{"formula": "strontium metaphosphate", "sg": "P21/c", "xc": "r2SCAN shifted to the HSE06 gap", "refractive index n at 589 nm for polarisation normal to (100)": 1.56, "n_b(589 nm)": 1.58, "refractive index at 589 nm for light polarized along c": 1.60, "measured": "SrP2O6 (amorphous): refractive index 1.5591 (at 546.06 nm, melt-quenched glass), refractive index 1.5614 (at 546 nm)"}
{"formula": "Rb2NpI5Cl", "sg": "I4mm", "xc": "r2SCAN+rVV10 shifted to the HSE06 gap", "refractive index for 589 nm light polarised normal to the c axis": 2.15, "refractive index at 589 nm for light polarized along c": 2.17}
{"formula": "C11H14BCoF4", "sg": "Cc", "xc": "r2SCAN+rVV10 shifted to the HSE06 gap", "n_b(589 nm)": 1.69, "refractive index (589 nm, 7° from c)": 1.70, "589 nm index of refraction with vibration direction approximately normal to (100)": 1.86}
{"formula": "Pb4AtBr7", "sg": "P3m1", "xc": "r2SCAN shifted to the HSE06 gap+SOC", "refractive index for 589 nm light polarised normal to the c axis": 2.74, "refractive index at 589 nm for light polarized along c": 2.49}
{"formula": "CsTlNiF6", "sg": "Imma", "xc": "r2SCAN+U shifted to the HSE06 gap", "refractive index n along [100] at λ = 589 nm": 1.61, "n_b(589 nm)": 1.57, "refractive index at 589 nm for light polarized along c": 1.59}
{"formula": "(NH4)3Zr2(SO4)F9·2H2O", "sg": "C2/m", "xc": "r2SCAN+rVV10 shifted to the HSE06 gap", "refractive index n for 589 nm light polarised almost normal to the a–b plane": 1.54, "principal refractive index at 589 nm (5° from a)": 1.55, "n_b(589 nm)": 1.57}
{"formula": "strontium cerium tantalum oxide Sr2CeTaO6", "sg": "P21/c", "xc": "r2SCAN+U shifted to the HSE06 gap", "refractive index n for 589 nm light polarised almost normal to the a–b plane": 1.98, "n_b(589 nm)": 1.99, "principal refractive index at 589 nm (3° from a)": 1.99}
{"formula": "CsRh(SeO4)2", "sg": "P-3", "xc": "r2SCAN shifted to the HSE06 gap", "refractive index for 589 nm light polarised normal to the c axis": 1.90, "refractive index at 589 nm for light polarized along c": 1.86}
{"formula": "calcium magnesium zinc fluoride CaMg2ZnF8", "sg": "Cmmm", "xc": "r2SCAN shifted to the HSE06 gap", "refractive index n along [100] at λ = 589 nm": 1.41, "n_b(589 nm)": 1.41, "refractive index at 589 nm for light polarized along c": 1.43}
{"formula": "TaOI2", "sg": "C2/m", "xc": "r2SCAN+rVV10 shifted to the HSE06 gap", "refractive index n at 589 nm for polarisation normal to (100)": 2.67, "n_b(589 nm)": 2.69, "refractive index at 589 nm for light polarized along c": 3.25}
{"formula": "strontium silver scandium telluride SrAgScTe3", "sg": "P21/m", "xc": "r2SCAN+rVV10 shifted to the HSE06 gap", "principal refractive index at 589 nm (34° from a)": 3.36, "n_b(589 nm)": 3.60, "refractive index (589 nm, 49° from c)": 3.74}
{"formula": "potassium lead uranium telluride K2PbUTe4", "sg": "P2/m", "xc": "r2SCAN+rVV10 shifted to the HSE06 gap", "index of refraction at 589 nm for light polarized perpendicular to the ab-plane": 2.68, "refractive index n along [100] at λ = 589 nm": 3.21, "n_b(589 nm)": 3.41}
{"formula": "calcium tin sulfide CaSn2S4", "sg": "Pnma", "xc": "r2SCAN+rVV10 shifted to the HSE06 gap", "refractive index n along [100] at λ = 589 nm": 2.86, "n_b(589 nm)": 2.83, "refractive index at 589 nm for light polarized along c": 2.96}
{"formula": "iron(III) oxyfluoride", "sg": "P41212", "xc": "r2SCAN+U shifted to the HSE06 gap", "refractive index for 589 nm light polarised normal to the c axis": 2.09, "refractive index at 589 nm for light polarized along c": 2.10}
{"formula": "potassium calcium manganese bromide K2CaMnBr6", "sg": "R-3", "xc": "r2SCAN+U+rVV10 shifted to the HSE06 gap", "refractive index for 589 nm light polarised normal to the c axis": 1.80, "refractive index at 589 nm for light polarized along c": 1.79}
{"formula": "C22H18Cu4I4N4S2", "sg": "P-1", "xc": "r2SCAN+rVV10 shifted to the HSE06 gap", "real part of the refractive index at 589 nm with the electric field 39° off the b axis": 1.86, "principal refractive index at 589 nm (33° from a)": 2.15, "real part of the refractive index at 589 nm with the electric field 51° off the b axis": 2.38}
{"formula": "sodium lanthanum neptunium selenide Na4LaNp3Se8", "sg": "R-3m", "xc": "r2SCAN+rVV10 shifted to the HSE06 gap", "refractive index for 589 nm light polarised normal to the c axis": 3.24, "refractive index at 589 nm for light polarized along c": 2.44}
{"formula": "Rb2PaBr4Cl2", "sg": "C2/m", "xc": "r2SCAN+rVV10 shifted to the HSE06 gap", "refractive index (589 nm, 37° from c)": 1.73, "principal refractive index at 589 nm (32° from a)": 1.75, "n_b(589 nm)": 1.76}
{"formula": "RhSCl", "sg": "P3m1", "xc": "r2SCAN+rVV10 shifted to the HSE06 gap", "refractive index for 589 nm light polarised normal to the c axis": 3.47, "refractive index at 589 nm for light polarized along c": 2.77}
{"formula": "calcium lanthanum copper sulfide CaLaCuS3", "sg": "Pnma", "xc": "r2SCAN shifted to the HSE06 gap", "refractive index n along [100] at λ = 589 nm": 2.83, "n_b(589 nm)": 2.78, "refractive index at 589 nm for light polarized along c": 2.82}
{"formula": "C4H10CaN2O10", "sg": "C2/c", "xc": "r2SCAN+rVV10 shifted to the HSE06 gap", "principal refractive index at 589 nm (45° from a)": 1.51, "n_b(589 nm)": 1.65, "refractive index (589 nm, 32° from c)": 1.66}
{"formula": "BiTeI", "sg": "P63mc", "xc": "r2SCAN shifted to the HSE06 gap+SOC", "refractive index for 589 nm light polarised normal to the c axis": 4.04, "refractive index at 589 nm for light polarized along c": 4.25}
{"formula": "U(PO4)F2", "sg": "Pmmn", "xc": "r2SCAN+rVV10 shifted to the HSE06 gap", "refractive index n along [100] at λ = 589 nm": 1.64, "n_b(589 nm)": 1.64, "refractive index at 589 nm for light polarized along c": 1.63}
{"formula": "K3Th2NpN6", "sg": "C2/m", "xc": "r2SCAN shifted to the HSE06 gap+SOC", "index of refraction at 589 nm for light polarized perpendicular to the ab-plane": 2.23, "refractive index n along [100] at λ = 589 nm": 2.92, "n_b(589 nm)": 2.93}
{"formula": "C7H6CuMo2N4O7", "sg": "P-1", "xc": "r2SCAN+rVV10 shifted to the HSE06 gap", "refractive index (589 nm, 41° from c)": 1.93, "real part of the refractive index at 589 nm with the electric field 15° off the b axis": 2.18, "principal refractive index at 589 nm (39° from a)": 2.39}
{"formula": "yttrium bismuth sulfide YBiS3", "sg": "P21/m", "xc": "r2SCAN shifted to the HSE06 gap+SOC", "refractive index (589 nm, 16° from c)": 2.92, "principal refractive index at 589 nm (16° from a)": 3.34, "n_b(589 nm)": 3.49}
{"formula": "KLi2Bi", "sg": "Pmmn", "xc": "r2SCAN shifted to the HSE06 gap+SOC", "refractive index n along [100] at λ = 589 nm": 3.42, "n_b(589 nm)": 3.25, "refractive index at 589 nm for light polarized along c": 3.58}
{"formula": "NaLiZn2H6", "sg": "C2/c", "xc": "r2SCAN shifted to the HSE06 gap", "589 nm index of refraction with vibration direction approximately normal to (100)": 1.83, "n_b(589 nm)": 1.85, "refractive index (589 nm, 6° from c)": 1.91}
{"formula": "potassium cadmium plutonium sulfide K2CdPuS4", "sg": "P2/m", "xc": "r2SCAN+rVV10 shifted to the HSE06 gap", "refractive index n along [100] at λ = 589 nm": 2.12, "n_b(589 nm)": 2.31, "index of refraction at 589 nm for light polarized perpendicular to the ab-plane": 2.27}
{"formula": "SrGe2Br6", "sg": "P21/c", "xc": "r2SCAN+rVV10 shifted to the HSE06 gap", "n_b(589 nm)": 2.12, "refractive index (589 nm, 49° from c)": 2.17, "principal refractive index at 589 nm (19° from a)": 2.21}
{"formula": "C3H4N4O2", "sg": "P21/c", "xc": "r2SCAN+rVV10 shifted to the HSE06 gap", "n_b(589 nm)": 1.54, "589 nm index of refraction with vibration direction approximately normal to (100)": 1.69, "refractive index (589 nm, 4° from c)": 1.74}
{"formula": "Sr6PtP2N", "sg": "P21/c", "xc": "r2SCAN+rVV10 shifted to the HSE06 gap", "589 nm index of refraction with vibration direction approximately normal to (100)": 3.54, "n_b(589 nm)": 3.62, "refractive index (589 nm, 5° from c)": 4.21}